{"compound": "Mn2AuGe", "space_group": "P4/mmm", "method": "r²SCAN+rVV10", "cell volume per atom [Å^3/atom]": 15.8}